w-AlN, Ti–Be defect pair (Ti_Al–Be_Al), charge +1, spin 1/2, about Cs symmetry, nucleus: Be with 3 N at 1.70 to 1.78 Å, part of the defect, 2.56 Å from the atom with the most spin by HSE → smallest in absolute value of the three ⁹Be principal hyperfine couplings 0.51 MHz, intermediate-magnitude principal ⁹Be hyperfine value 2.41 MHz, principal hyperfine value of Be-9, largest in magnitude 2.50 MHz
beta-Ga2O3 in C2/m, Be on Ga's site next to Si on Ga's site, charge +1, spin 1/2, on the Ga site with 4 O at a mean 1.84 Å and the Ga site with 4 O at a mean 1.84 Å, about Cs symmetry, nucleus: Be with 3 O at 1.60 to 1.64 Å, part of the defect, 2.04 Å from the atom with the most spin by HSE → smallest in absolute value of the three ⁹Be principal hyperfine couplings -0.12 MHz, intermediate-magnitude principal ⁹Be hyperfine value 2.66 MHz, principal hyperfine value of Be-9, largest in magnitude 2.69 MHz
C in Fd-3m, Be on C's site next to a vacancy of C, charge -1, spin 1/2, about Cs symmetry, nucleus: Be with 3 C at 1.74 to 1.81 Å, part of the defect, 2.31 Å from the atom with the most spin by HSE → smallest in absolute value of the three ⁹Be principal hyperfine couplings 4.11 MHz, intermediate-magnitude principal ⁹Be hyperfine value 6.21 MHz, principal hyperfine value of Be-9, largest in magnitude 7.77 MHz